compound & symmetry & case & functional & remark & result \\
\hline
rutile TiO2 & P42/mnm & Ir on Ti's site, net spin 2 μB at charge +1 and 1 μB at charge 0 & HISS + one-dimensional multiphonon theory with HSE06 coupling & depends on the cell's size; the host also self-traps holes; depends on where the coupling is taken; such values missed their lab check badly, and real capture can be far faster & direct multiphonon hole capture cross-section at 300 K, charge state 0 3.3e-18 cm² \\
gallium monoarsenide (GaAs) & - & vacancy-oxygen pair (V_Ga–O_As), net spin 1 μB at charge -1 and 0 μB at charge -2 & DD-r2SCAN + one-dimensional multiphonon theory with HSE06 coupling & other routes probably dominate; such values missed their lab check badly, and real capture can be far faster & direct NMP electron capture cross section, 300 K, charge state -1 1.2e-21 cm² \\
diamond cubic Si & Fd-3m & As on Si's site next to interstitial Ni, net spin 0 μB at charge +1 and 1 μB at charge 0 & r2SCAN + one-dimensional multiphonon theory with HSE06 coupling & the pair isn't bound at some charges; depends on the cell's size; from an extrapolated curve; such values missed their lab check badly, and real capture can be far faster & direct NMP electron capture cross section, 300 K, charge state +1 2.2e-14 cm² \\
monoclinic ZrO2 & P21/c & Tc on Zr's site, net spin 1 μB at charge +2 and 2 μB at charge +1 & r2SCAN + one-dimensional multiphonon theory with HSE06 coupling & the host also self-traps holes; such values missed their lab check badly, and real capture can be far faster & direct multiphonon hole capture cross-section at 300 K, charge state +1 4.9e-18 cm² \\
bixbyite diindium trioxide & - & fluorine interstitial (F_i), net spin 2 μB at charge +1 and 1 μB at charge 0 & HSE06 + one-dimensional multiphonon theory & the same atoms are lower as another defect; the host also self-traps holes; from an extrapolated curve; such values missed their lab check badly, and real capture can be far faster & direct multiphonon hole capture cross-section at 300 K, charge state 0 5.2e-16 cm²; direct multiphonon hole capture cross-section at 150 K, charge state 0 2.5e-16 cm²; direct multiphonon hole capture cross-section at 450 K, charge state 0 7.4e-16 cm²; hole capture coefficient Cp at 300 K by direct multiphonon capture, initial charge state 0 2.7e-09 cm³/s; Ea of the hole-capture cross-section σp(T) around 300 K (initial charge state q = 0) 0.03 eV \\
zinc blende Si0.5Ge0.5 & - & vacancy-carbon pair (V_Ge–C_Si), an ordered alloy, net spin 1 μB at charge -1 and 0 μB at charge -2 & r2SCAN + one-dimensional multiphonon theory with HSE06 coupling & the same atoms are lower as another defect; such values missed their lab check badly, and real capture can be far faster & direct NMP electron capture cross section, 300 K, charge state -1 4.6e-16 cm² \\
aluminium nitride (AlN) & - & hydrogen-boron pair (H_i–B_Al), net spin 1 μB at charge 0 and 0 μB at charge -1, in a metastable form at charge 0 & DD-r2SCAN + one-dimensional multiphonon theory with HSE06 coupling & one charge is never the lowest (negative U); from an extrapolated curve; other routes probably dominate; such values missed their lab check badly, and real capture can be far faster & direct multiphonon hole capture cross-section at 300 K, charge state -1 5.4e-19 cm² \\
alpha-aluminum(III) oxide & R-3c & sodium dopant on an aluminum site (Na_Al), net spin 1 μB at charge -1 and 0 μB at charge -2 & HSE06 + one-dimensional multiphonon theory & the carrier changes its orbital on the way; from an extrapolated curve; near or past the s-wave limit, so it only shows fast capture; such values missed their lab check badly, and real capture can be far faster & direct multiphonon hole capture cross-section at 300 K, charge state -2 3.6e-13 cm²; direct multiphonon hole capture cross-section at 150 K, charge state -2 6.9e-13 cm²; direct multiphonon hole capture cross-section at 450 K, charge state -2 2.5e-13 cm²; hole capture coefficient Cp at 300 K by direct multiphonon capture, initial charge state -2 2.9e-06 cm³/s; Ea of the hole-capture cross-section σp(T) around 300 K (initial charge state q = -2) -0.02 eV \\
tetragonal strontium titanium trioxide & I4/mcm & ruthenium dopant on a titanium site (Ru_Ti), net spin 3 μB at charge +1 and 2 μB at charge 0 & r2SCAN + one-dimensional multiphonon theory with HSE06 coupling & depends on the cell's size; may include a distortion of the host itself; from an extrapolated curve; other routes probably dominate; such values missed their lab check badly, and real capture can be far faster & direct NMP electron capture cross section, 300 K, charge state +1 5.6e-15 cm² \\
monoclinic HfO2 & P21/c & Ba on Hf's site next to Ta on Hf's site, net spin 1 μB at charge 0 and 0 μB at charge -1, in a metastable form at charge -1 & r2SCAN + one-dimensional multiphonon theory with HSE06 coupling & one charge is never the lowest (negative U); the host also self-traps holes; from an extrapolated curve; near or past the s-wave limit, so it only shows fast capture; such values missed their lab check badly, and real capture can be far faster & direct multiphonon hole capture cross-section at 300 K, charge state -1 2.4e-14 cm² \\
diamond (carbon) & - & substitutional palladium (Pd_C), net spin 3 μB at charge -1 and 2 μB at charge -2 & HISS + one-dimensional multiphonon theory with HSE06 coupling & from an extrapolated curve; such values missed their lab check badly, and real capture can be far faster & direct NMP electron capture cross section, 300 K, charge state -1 4.8e-20 cm² \\
4H-carborundum & P63mc & hydrogen-germanium pair (H_i–Ge_Si), on the quasi-cubic site of Si, net spin 0 μB at charge +1 and 1 μB at charge 0, in a metastable form at charge +1 & r2SCAN + one-dimensional multiphonon theory with HSE06 coupling & a lower electronic state was found; one charge is never the lowest (negative U); one vibration describes it poorly; such values missed their lab check badly, and real capture can be far faster & direct multiphonon hole capture cross-section at 300 K, charge state 0 1e-16 cm² \\
beta-Ga2O3 & C2/m & As on Ga's site, on the Ga site with 4 O neighbours at a mean 1.84 Å, net spin 0 μB at charge +2 and 1 μB at charge +1 & DD-r2SCAN + one-dimensional multiphonon theory with HSE06 coupling & one charge is never the lowest (negative U); from an extrapolated curve; other routes probably dominate; such values missed their lab check badly, and real capture can be far faster & direct NMP electron capture cross section, 300 K, charge state +2 9.9e-14 cm² \\
ordered Hf0.5Zr0.5O2 & Pc & vacancy-silicon pair (V_O–Si_Hf), on the O site with 2 Hf + 1 Zr neighbours at a mean 2.11 Å, net spin 1 μB at charge -1 and 0 μB at charge -2 & HSE06 + one-dimensional multiphonon theory & it has rearranged away from the named sites; such values missed their lab check badly, and real capture can be far faster & direct NMP electron capture cross section, 300 K, charge state -1 2.3e-16 cm²; direct NMP electron capture cross section, 150 K, charge state -1 7.5e-17 cm²; direct NMP electron capture cross section, 450 K, charge state -1 3.4e-16 cm²; direct multiphonon electron capture coefficient at 300 K for the defect in charge state -1 2e-09 cm³/s; activation energy of the electron capture cross-section near 300 K, charge state -1 0.03 eV \\
gallium mononitride (GaN) & - & hydrogen-iron pair (H_i–Fe_Ga), net spin 5 μB at charge +1 and 4 μB at charge 0, in a metastable form at charge +1 & r2SCAN + one-dimensional multiphonon theory with HSE06 coupling & the carrier changes its orbital on the way; one vibration describes it poorly; from an extrapolated curve; other routes probably dominate; such values missed their lab check badly, and real capture can be far faster & direct NMP electron capture cross section, 300 K, charge state +1 1.2e-14 cm² \\
gallium monophosphide (GaP) & - & antimony dopant on a gallium site (Sb_Ga), net spin 0 μB at charge 0 and 1 μB at charge -1 & HSE06 + one-dimensional multiphonon theory & such values missed their lab check badly, and real capture can be far faster & direct NMP electron capture cross section, 300 K, charge state 0 3e-15 cm²; direct NMP electron capture cross section, 150 K, charge state 0 1.7e-15 cm²; direct NMP electron capture cross section, 450 K, charge state 0 3.1e-15 cm²; direct multiphonon electron capture coefficient at 300 K for the defect in charge state 0 5.6e-08 cm³/s; activation energy of the electron capture cross-section near 300 K, charge state 0 0.01 eV \\
beta-trisilicon tetranitride & P63/m & phosphorus-phosphorus pair (P_Si–P_Si), net spin 0 μB at charge +2 and 1 μB at charge +1 & HSE06 + one-dimensional multiphonon theory & one charge is never the lowest (negative U); the pair isn't bound at some charges; such values missed their lab check badly, and real capture can be far faster & direct multiphonon hole capture cross-section at 300 K, charge state +1 9.8e-22 cm²; direct multiphonon hole capture cross-section at 150 K, charge state +1 2.8e-23 cm²; direct multiphonon hole capture cross-section at 450 K, charge state +1 9.3e-21 cm²; hole capture coefficient Cp at 300 K by direct multiphonon capture, initial charge state +1 1.1e-14 cm³/s; Ea of the hole-capture cross-section σp(T) around 300 K (initial charge state q = +1) 0.14 eV \\
α-quartz SiO2 & P3221 & Zr on Si's site next to interstitial H, net spin 0 μB at charge +1 and 1 μB at charge 0 & HISS + one-dimensional multiphonon theory with HSE06 coupling & one charge is never the lowest (negative U); from an extrapolated curve; depends on where the coupling is taken; such values missed their lab check badly, and real capture can be far faster & direct NMP electron capture cross section, 300 K, charge state +1 1.4e-15 cm² \\
bixbyite yttrium sesquioxide & - & interstitial oxygen (O_i), net spin 1 μB at charge -1 and 0 μB at charge -2 & HSE06 + one-dimensional multiphonon theory & one charge is never the lowest (negative U); the host also self-traps holes; from an extrapolated curve; near or past the s-wave limit, so it only shows fast capture; depends on where the coupling is taken; such values missed their lab check badly, and real capture can be far faster & direct multiphonon hole capture cross-section at 300 K, charge state -2 2e-13 cm²; direct multiphonon hole capture cross-section at 150 K, charge state -2 3e-13 cm²; direct multiphonon hole capture cross-section at 450 K, charge state -2 1.7e-13 cm²; hole capture coefficient Cp at 300 K by direct multiphonon capture, initial charge state -2 1.4e-06 cm³/s; Ea of the hole-capture cross-section σp(T) around 300 K (initial charge state q = -2) -0.01 eV \\
indium gallium zinc oxide (InGaZnO4) & P2/m & vacancy-magnesium pair (V_Zn–Mg_Zn), with its cations ordered, net spin 1 μB at charge +1 and 0 μB at charge 0 & HISS + one-dimensional multiphonon theory with HSE06 coupling & one charge is never the lowest (negative U); other routes probably dominate; such values missed their lab check badly, and real capture can be far faster & direct NMP electron capture cross section, 300 K, charge state +1 1.3e-15 cm² \\
alpha-quartz germanium(IV) oxide & P3121 & nitrogen dopant on an oxygen site (N_O), net spin 1 μB at charge 0 and 0 μB at charge -1 & HISS + one-dimensional multiphonon theory with HSE06 coupling & other routes probably dominate; such values missed their lab check badly, and real capture can be far faster & direct NMP electron capture cross section, 300 K, charge state 0 5.4e-21 cm² \\
zinc monoxide (ZnO) & - & vacancy-silver pair (V_Zn–Ag_Zn), net spin 1 μB at charge 0 and 0 μB at charge -1 & HSE06 + one-dimensional multiphonon theory & a lower electronic state was found; the carrier changes its orbital on the way; such values missed their lab check badly, and real capture can be far faster & direct NMP electron capture cross section, 300 K, charge state 0 5.7e-19 cm²; direct NMP electron capture cross section, 150 K, charge state 0 9.2e-20 cm²; direct NMP electron capture cross section, 450 K, charge state 0 2.3e-18 cm²; direct multiphonon electron capture coefficient at 300 K for the defect in charge state 0 1.4e-11 cm³/s; activation energy of the electron capture cross-section near 300 K, charge state 0 0.09 eV \\
zinc telluride (ZnTe) & - & cobalt dopant on a zinc site (Co_Zn), net spin 3 μB at charge 0 and 2 μB at charge -1 & HSE06 + one-dimensional multiphonon theory & from an extrapolated curve; other routes probably dominate; such values missed their lab check badly, and real capture can be far faster & direct NMP electron capture cross section, 300 K, charge state 0 1.1e-20 cm²; direct NMP electron capture cross section, 150 K, charge state 0 1.6e-23 cm²; direct NMP electron capture cross section, 450 K, charge state 0 3.1e-19 cm²; direct multiphonon electron capture coefficient at 300 K for the defect in charge state 0 3.7e-13 cm³/s; activation energy of the electron capture cross-section near 300 K, charge state 0 0.24 eV \\
germanium (Ge) & - & tin-sulfur pair (Sn_Ge–S_Ge), net spin 1 μB at charge +1 and 0 μB at charge 0 & HSE06 + one-dimensional multiphonon theory & it has rearranged away from the named sites; one vibration describes it poorly; such values missed their lab check badly, and real capture can be far faster & direct multiphonon hole capture cross-section at 300 K, charge state 0 5.9e-15 cm²; direct multiphonon hole capture cross-section at 150 K, charge state 0 2.3e-15 cm²; direct multiphonon hole capture cross-section at 450 K, charge state 0 6.9e-15 cm²; hole capture coefficient Cp at 300 K by direct multiphonon capture, initial charge state 0 1.1e-07 cm³/s; Ea of the hole-capture cross-section σp(T) around 300 K (initial charge state q = 0) 0.02 eV \\